Simulation summary

crystal & symmetry & system & method & theoretical band gap [eV] \\
\hline
Sr₂Th₃Pa₂O₁₃ & R3m, rhombohedral & - & r2SCAN & 2.40 \\
YAlTe₃ & R3m, rhombohedral & - & HSE06 & 1.19 \\
Ti₃N₃Br₂Cl & Pmm2, orthorhombic & - & HSE06 & 1.34 \\
Si₃O₆N & Cmc2₁, orthorhombic & start: r²SCAN & GW (G0W0@r2SCAN) & 9.99 \\
ScInF6 & I4/m & - & r2SCAN0 & 9.79 \\
Mg₂NbNi₃As₃ & Imm2, orthorhombic & - & r2SCAN & 0.43 \\
Ta2NbBr7 & I4/mmm & - & HSE06 & 0.94 \\
Cs2BaSrI6 & P21/c & - & HSE06 & 4.66 \\